{"formula": "CaAgGeSi2", "sg": "#107", "xc": "MS2", "V/N [Å³ per atom]": 19.4}